r2SCANh run on CoTi2O5 in Cmcm finished: volume per atom = 11.3 Å^3/atom
HSE06 run on SmMoO4F in P2_1/c finished: volume per atom = 14.8 Å^3/atom
r2SCAN0 run on Zn2AuF5 (zinc gold fluoride) in Cmcm finished: volume per atom = 12.9 Å^3/atom
r2SCAN run on GdGa in Cmcm finished: volume per atom = 24.4 Å^3/atom
r2SCAN run on intermetallic Fe3Rh in P4/mmm finished: volume per atom = 12.6 Å^3/atom
r2SCAN run on Ni6AlGe in P4/mmm finished: volume per atom = 11.0 Å^3/atom
r2SCAN run on intermetallic SrPd2Ag3 in P6/mmm finished: volume per atom = 20.2 Å^3/atom
r2SCAN run on YFe4P12 (yttrium iron phosphide) in Im-3 finished: volume per atom = 13.7 Å^3/atom
r2SCAN run on IrTaO4 (iridium tantalum oxide) in I4_1md finished: volume per atom = 11.3 Å^3/atom
r2SCAN+rVV10 run on CaAg2S2 in P-3m1 finished: volume per atom = 20.4 Å^3/atom
r2SCAN run on intermetallic FeIr in Pm-3m finished: volume per atom = 13.3 Å^3/atom
r2SCAN+U run on MgFeCr4O8 in F-43m finished: volume per atom = 10.5 Å^3/atom